Computed values

[r2SCAN+rVV10] H-covered Si(111), reaction SiCl4(g) + H* → SiCl3* + HCl(g) (exchange with a surface group; the two bonds swap partners) at a surface Si atom, 1.15 nm² cell (remark: not checked against measurements): energy of adsorption of the unreacted species (exothermic taken as negative) = -0.28 eV, reaction energy from separated reactants to separated products = 0.55 eV, reaction energy from isolated reactants to adsorbed products (before desorption) = 0.35 eV, gaseous product desorption energy = 0.20 eV
[r2SCAN+rVV10] amorphous SiO2 with 4.1×10¹⁴ OH/cm², reaction O-SiH2(NHtBu)* + H2O → O-SiH2(OH)* + tBuNH2 (co-reactant's ligand exchange; following O-H* + SiH2(NHtBu)2 → O-SiH2(NHtBu)* + tBuNH2; the grafted Si is bonded to one O of the surface), 1.45 nm² cell (remark: not checked against measurements; one patch of a glass that a learned potential made): precursor-state adsorption energy before reaction (negative = bound) = -0.50 eV, reaction energy from separated reactants to separated products = -0.23 eV
[ωB97M-V//r2SCAN+rVV10] clean β-Ga2O3(010), ligand transfer O* + NbF5 → O-NbF4* + F*, which hands F to a top Ga atom (originally bonded to 3 O), 1.37 nm² cell (remark: not checked against measurements; a ligand has nearly transferred in the adsorbed state; the surface is metastable, as it has a lower form): adsorption energy of the unreacted molecule (negative = exothermic) = -3.60 eV
[RPBE//r2SCAN+rVV10] bare amorphous InGaZnO4, etch step *In + *OH + HCl(g) → *In-Cl + H2O(g) (HCl turning OH into H2O, with its Cl going to In; once the site has reacted with 1 HCl), 1.16 nm² cell (remark: not checked against measurements; one patch of a glass that a learned potential made; the reference surface relaxed to a lower form): adsorption energy of the unreacted molecule (negative = exothermic) = -0.17 eV
[ωB97M-V//r2SCAN+rVV10] bare β-Si3N4(0001), reaction Hf(NEtMe)4 → Hf(NEtMe)3* + NEtMe* (dissociative adsorption), 1.50 nm² cell (remark: not checked against measurements): precursor-state adsorption energy before reaction (negative = bound) = -6.40 eV, reaction energy for the lowest-energy site found, from separated reactants to product = -6.76 eV
[r2SCAN+rVV10] otherwise hydrogen-covered silicon (001)-(2×1) surface, reaction Ge2H6(g) → Ge2H5* + H* (dissociative adsorption) at the two atoms of one dimer (bare Ge and bare Ge), 2.36 nm² cell (remark: not checked against measurements): precursor-state adsorption energy before reaction (negative = bound) = -0.53 eV, reaction energy with the separated reactants as the zero of energy, to the product = -2.12 eV
[r2SCAN+rVV10] OH-terminated 4H-SiC(0001) (one OH per surface Si atom), etch step (*C)3Si(OH) + HBr(g) → (*C)3SiBr + H2O(g) (HBr replacing OH), 0.98 nm² cell (remark: not checked against measurements; on the hexagonally stacked one of this polytype's two terraces): adsorption energy of the pre-reaction complex (negative if exothermic) = -0.32 eV, reaction energy from separated reactants to separated products = 0.52 eV, reaction energy from separated reactants to adsorbed products = 0.02 eV, desorption energy of the gas-phase product = 0.50 eV
[HSE06-D3(BJ)//r2SCAN+rVV10] hydroxylated α-Al2O3(0001), with 15.3 bridging OH per nm², reaction O-H* + AlMe2(OiPr) → O-AlMe2* + iPrOH (first ligand exchange), 1.37 nm² cell (remark: not checked against measurements): energy of adsorption of the unreacted species (exothermic taken as negative) = -2.33 eV, reaction energy from separated reactants to separated products = -0.80 eV, E_rxn at the preferred site among those considered (non-interacting reactants to non-interacting products) = -1.25 eV, reaction energy from isolated reactants to adsorbed products (before desorption) = -2.09 eV, gaseous product desorption energy = 1.29 eV
[r2SCAN+rVV10] clean GaAs(001)-β2(2×4), reaction In(CH3)3(g) → In(CH3)2* + CH3* (dissociative adsorption) at the two atoms of one dimer (bare As and bare As), the dimer is a top one, 2.55 nm² cell (remark: not checked against measurements): precursor-state adsorption energy before reaction (negative = bound) = -0.71 eV, reaction energy with the separated reactants as the zero of energy, to the product = -1.55 eV
[RPBE//r2SCAN+rVV10] clean Ge(001)-(2×1) surface, reaction Si3H8(g) → SiH(SiH3)2* + H* (dissociative adsorption) at the two atoms of one dimer (bare Ge and bare Ge), 2.56 nm² cell (remark: not checked against measurements): precursor-state adsorption energy before reaction (negative = bound) = 0.49 eV, reaction energy with the separated reactants as the zero of energy, to the product = -0.69 eV
[rev-vdW-DF2//r2SCAN+rVV10] non-crystalline HfO2 with 6.7 F atoms per square nanometre, ligand transfer F* + SOCl2 → Cl* + SOFCl, which hands Cl to a top Hf atom (originally bonded to 5 F and 1 O), 1.19 nm² cell (remark: not checked against measurements; one patch of a glass that a learned potential made; the surface is metastable, as it has a lower form): adsorption energy of the unreacted molecule (negative = exothermic) = -0.73 eV, reaction energy from the separated reactants to the separated products = 0.28 eV, reaction energy from the separated reactants to the adsorbed products, before desorption = 0.08 eV, E_des of the gaseous product = 0.19 eV
[r2SCAN+rVV10] pristine Mo(110) surface, reaction HfCl4 → HfCl3* + Cl* (dissociative adsorption), 1.12 nm² cell (remark: not checked against measurements): precursor-state adsorption energy before reaction (negative = bound) = -3.23 eV, reaction energy with the separated reactants as the zero of energy, to the product = -3.18 eV, reaction energy for the lowest-energy site found, from separated reactants to product = -3.23 eV